When an O atom (bonded to 3 In and 1 Ga; 3.85 Å from the defect) at an O vacancy holding one H (charge -1; as H on metal; the missing O was bonded to 1 In, 1 Ga and 2 Zn; nearest metals Zn at 1.8 Å, In at 2.0 Å, Ga at 2.2 Å, Zn at 2.3 Å and In at 3.4 Å) in amorphous InGaZnO₄ cooled from the melt at 270 K/ps is calculated with r2SCAN (remark: not checked against measurements; a learned potential made the glass; it may ionize in a larger cell; metals trap two of the electrons, and in HSE06 such forms are almost never as stable as charge +1; includes a lasting rearrangement of the glass; without the cell's charged background, about 0.2 eV higher per unit of positive charge; with the core hole its sign may differ), the initial-state O 1s core-level shift (CLS) from the mean O binding energy in the defect-free film is -0.15 eV and the initial-state chemical shift of the O 1s XPS binding energy from the same atom's defect-free value is -0.36 eV.